DFT results

We ran DFT (PBEsol) on Hf substituting for Mo in an amorphous Al₂O₃ capacitor with Mo(110) electrodes and 6.2 additional O atoms per nm² (electrode plane in contact with the oxide, interface 1, first shell of 6 Mo + 3 O, defect coverage 8.9×10¹³ cm⁻²) (remark: one site in one model; not checked against measurements) and found that its formation energy at the electrode's Fermi level (against hcp Hf and bcc Mo) is -2.57 eV.
We ran r²SCAN-D4/SMD//B3LYP-D4 on HF₂⁻ attack on a TiF₃-OTi(OH)₃ cluster representing TiO₂ with Ti–O bond rupture in aqueous medium (extra explicit waters: 3, etchant: 1 M, path: new group binds to the metal first) (remark: this method missed its lab check; the metal has fewer neighbors than in many solids, so may react far more easily than its film; the metal may hold too few waters; ωB97M-V's barriers on metals are below measured ones; forms with a further bridge, which can be much lower, were left out) and found that its Gibbs free energy of activation ΔG‡ at 25 °C for the greatest climb from the reactants or any previously reached minimum is 61.5 kJ/mol and its log10 of the reaction rate per bond in 1/s from the Eyring equation at 25 °C with 1 M etchant is 2.0.